compound, system, method, remark, result
(101)-oriented alpha-cristobalite SiO2 with 4.9 Q3 Si-OH surface sites per nm², "band of the scissor of CH2 bonded to C and O (2 modes per cell) at the reacting site after the step O-HfCl3* + glycol → O-HfCl2(OCH2CH2OH)* + HCl (earlier: HfCl4 binds at O-H and loses Cl as HCl), in-plane cell area of 1.6 nm²", PBEsol, "not checked against measurements; another conformer than in r2SCAN+rVV10; the product may have lower forms; rough, from few k-points", "infrared band strength per cell, summed over the two in-plane axes 4.6 km/mol"
Si(001)-2×1 with adsorbed H on all spectator sites, "band of the antisymmetric Si-C stretch of C bonded to four Si (mixed with the rock of SiH3 bonded to C; the higher in wavenumber of 2 such; 2 modes per cell) at the reacting site after the step Si2H6(g) → SiH3* + SiH3* (at the two atoms of one dimer (bare Si and bare C)), in-plane cell area of 2.4 nm²", rev-vdW-DF2, not checked against measurements; the product may have lower forms, "integrated IR absorption intensity per cell, polarised along the surface normal 7.5 km/mol"
adsorbate-free Ru(0001), "band of the bend of SiH bonded to three Ru (mixed with the wag of H bonded to Ru and Si; antisymmetric stretch of H bonded to Ru and Si; the 3rd highest in wavenumber of 3 such; one mode per cell) at the reacting site before the step Cl* + SiH3* → SiH3Cl (earlier: SiH3Cl dissociates at its bond to Cl), in-plane cell area of 1.0 nm²", r2SCAN+rVV10, not checked against measurements, "integrated IR absorption intensity per cell, polarised along the surface normal 0.9 km/mol"
"hydroxylated monoclinic HfO2(-111), with 2.3 terminal OH and 2.3 bridging OH per nm²", "band of the bend of OH bonded to two Hf (the lower in wavenumber of 2 such; one mode per cell) at the reacting site before the step O-H* + InMe3 → O-InMe2* + CH4, 1.3 nm² cell", r2SCAN+rVV10, not checked against measurements, "integrated IR absorption intensity per cell, polarised along the surface normal 35 km/mol"
β-Si3N4(10-10) with NH2 and NH coverages of 4.5 and 4.5 nm⁻², "band of the wag of NH2 bonded to Si (one mode per cell) at the reacting site after the step N-H* + SiMe3(NMe2) → N-SiMe3* + HNMe2, in-plane cell area of 1.3 nm²", r2SCAN+rVV10, "not checked against measurements; the product may have lower forms; less sure, as it couples to atoms that were held", "integrated IR absorption intensity per cell, polarised along the surface normal 27 km/mol"
"a-InGaZnO4, bare surface", "band of the antisymmetric C-H stretch of CH3 bonded to two Zn (the higher in wavenumber of 2 such; one mode per cell) at the reacting site after the step AlMe2* → AlMe* + Me* (earlier: AlMe3 monomer dissociates at its bond to Me), in-plane cell area of 1.2 nm²", PBEsol, "not checked against measurements; one small patch, and a learned potential made the glass; the product may have lower forms; rough, from few k-points", "infrared band strength per cell, summed over the two in-plane axes 0.4 km/mol"
hydroxylated α-Al2O3(0001) surface with 15.3 bridging OH groups per nm², "band of the bend of OH bonded to two Al (mixed with the bend of OH bonded to two Al and Mo; the 4th highest in wavenumber of 7 such; one mode per cell) at the reacting site before the step O-H* + (O)2MoF4* → (O)3MoF3* + HF (earlier: MoF6 binds at O-H and loses F as HF, then the grafted group loses F as HF to another O-H), in-plane cell area of 1.4 nm²", PBEsol, not checked against measurements, "integrated IR absorption intensity per cell, polarised along the surface normal 4.4 km/mol"